Formula & Space group & Case & Method & Remark & Surface energy [J/m2] & experimental value \\
\hline
ordered Ta0.5Nb0.5C(110) slab & P4/mmm & 8.9 Å film & r2SCAN & doubtful: it includes the strain energy of another functional's geometry & 1.56 & - \\
ordered Sc0.6In0.4N(100) slab & C2/m & 9.2 Å film & WC & doubtful: it includes the strain energy of another functional's geometry & 2.53 & - \\
MnP-type NiSi & Pnma & (001) surface, 5.6 Å film & r2SCAN & - & 2.08 & - \\
ordered GaP0.5As0.5(100) slab & C2/m & 19.7 Å film & PBEsol+D3 & - & 1.29 & - \\
Cs2SnI6 & Fm-3m & (111) surface, 20.0 Å film & PET-MAD-S 1.6+D3(BJ) (machine-learned potential) & - & 0.14 & - \\
AgScS2(11-20) slab & R3m & 7.4 Å film & PBEsol & - & 0.57 & - \\
β-Ga2O3 & C2/m & (100) surface, 18.2 Å film & SevenNet-0 (machine-learned potential) & - & 0.46 & - \\
NbTiN2(001) slab & I41/amd & 8.6 Å film & PBEsol & - & 1.50 & - \\
B2 AlCo(110) slab & - & 12.0 Å film & PBEsol & - & 2.40 & - \\
B33 NiHf(001) slab & - & 8.1 Å film & PBE & - & 1.99 & - \\
TiSiC2(11-20) slab & P3m1 & 8.1 Å film & MACE-MPA-0+D3(BJ) (machine-learned potential) & - & 2.40 & - \\
NbTiO4(100) slab & I-4m2 & 5.9 Å film & r²SCAN+rVV10 & doubtful: it includes the strain energy of another functional's geometry & 1.07 & - \\
ZnGaAl & R-3m & (0001) surface, 6.9 Å film & PET-OMAD-S (machine-learned potential) & - & 0.65 & - \\
LaAsO3 & P21/m & (001) surface, 12.1 Å film & PBE & - & 0.44 & - \\
B2 MnPd & Pm-3m & (110) surface, 17.4 Å film & PBEsol & not the ground state & 1.56 & - \\
pyrite-type OsSe2(001) slab & - & 11.9 Å film & PBEsol & - & 1.38 & - \\
FeB-type HfSi(100) slab & - & 10.2 Å film & PET-MAD-S 1.6 (machine-learned potential) & - & 2.74 & - \\
ordered In0.75Ga0.25Te(100) slab & I-42m & 4.1 Å film & r2SCAN & - & 0.22 & - \\
AlB2N3(100) slab & I-4m2 & 5.4 Å film & PBEsol & - & 0.94 & - \\
ordered Ga0.5Al0.5N(11-20) slab & P3m1 & 4.7 Å film & vdW-DF & doubtful: it includes the strain energy of another functional's geometry & 2.20 & - \\
Sc2S3(010) slab & C2/m & 10.9 Å film & PBEsol & - & 0.58 & - \\
ordered Cs0.5Rb0.5H(11-20) slab & R-3m & 6.6 Å film & PBE+D3(BJ) & - & 0.35 & - \\
rutile CrO2(100) slab & - & 8.8 Å film & PET-OMat-S (machine-learned potential) & - & 1.21 & - \\
HfTaN2 & P-6m2 & (11-20) surface, 9.0 Å film & LDA & - & 2.96 & - \\
ZrO2(100) slab & C2/m & 6.3 Å film & rigid-ion Morse (force field) & doubtful & 1.37 & ZrO2 (amorphous): mean surface energy = 0.5 J/m² (surface in air, drop solution calorimetry) \\
TiRu(110) slab & Pm-3m & 8.6 Å film & SevenNet-0 (machine-learned potential) & - & 1.58 & - \\
Al2NiCo(001) slab & Cmcm & 8.2 Å film & PBE & - & 1.70 & - \\
MoLiC2(11-20) slab & R-3m & 9.2 Å film & PBEsol & - & 1.27 & - \\
Fe2O3(0001) slab & R-3c & 6.6 Å film & PBEsol & - & 1.40 & Fe2O3 (R-3c): mean surface energy = 1.357 J/m² \\
ordered Ga0.4Al0.6P(010) slab & Cm & 5.8 Å film & MACE-MPA-0 (machine-learned potential) & - & 0.79 & - \\
C54 TiGe2 & Fddd & (100) surface, 6.3 Å film & PET-OMat-S (machine-learned potential) & - & 1.48 & - \\
W2CoNi & Pmmm & (110) surface, 10.9 Å film & PET-OMat-S (machine-learned potential) & - & 2.52 & - \\